[r²SCAN] amorphous Si2N2O with one added Co atom, charge state +2, averaged over the lowest-energy site in each cell (remark: this method missed its lab check; a learned potential made the glass; the guest binds to a flaw of the glass in some cells): nearest-neighbour distance from Co = 1.91 Å
[r²SCAN] Si (space group Fd-3m), interstitial Co at the Lomer edge dislocation, Burgers vector 1/2⟨110⟩, line along ⟨110⟩, glide plane (001), core structure: 5/7 ring, one defect per 15.4 Å of line (remark: the crystal between the cell's cores is strongly sheared): shortest interatomic distance from Co in the bulk crystal (charge state +1) = 2.41 Å, Löwdin partial charge of Co in the bulk for the +1 charge state = 0.77 e, Hirshfeld magnetic moment of Co in the bulk in charge state +1 = 1.61 Bohr magnetons
[r²SCAN] interstitial Co in a-SiN:H with 20 at.% H, charge state +2, averaged over the lowest-energy site in each cell (remark: this method missed its lab check; the glass is a bond-switching model; the guest binds to a flaw of the glass in some cells): nearest-neighbour distance from Co = 1.74 Å